Computed values

At the r2SCAN + spin-orbit coupling + Boltzmann transport with a constant mean free path level, Mo$_3$S$_4$ (R-3) (DFT-r2SCAN optimised crystal structure) (remark: not checked against measurements) shows a transverse orbital magnetoresistance Δρ/ρ (averaged over three axes, with field times mean free path at 100 T nm) of 1.8 %, a transverse orbital magnetoresistance Δρ/ρ (averaged over three axes, with field times mean free path at 1000 T nm) of 54 %, a longitudinal orbital magnetoresistance Δρ/ρ (averaged over three axes, with field times mean free path at 100 T nm) of 0.86 % and a longitudinal orbital magnetoresistance Δρ/ρ (averaged over three axes, with field times mean free path at 1000 T nm) of 23 %.